Computed values

Formula & Space group & Method & Enthalpy of formation [eV atom⁻¹] \\
\hline
AgGaO$_{8}$Se$_{2}$ & No. 12 & r²SCAN & -0.9 \\
Cl$_{4}$CuLi$_{2}$ & No. 12 & r²SCAN & -1.5 \\
Ag$_{4}$Se$_{4}$Zr & No. 121 & r2SCAN+rVV10 & -0.5 \\
H$_{6}$NaRb$_{2}$Rh & No. 164 & r²SCAN & -0.4 \\
VMnFeGa & F-43m & r²SCAN & -0.2 \\
InLi$_{4}$O$_{6}$Tc & No. 5 & r²SCAN & -1.9 \\
C6H15Cu6NS5 & P-1 & r2SCAN+rVV10 & -0.1 \\
PtSn$_{2}$Sr$_{2}$ & No. 12 & r²SCAN & -0.9 \\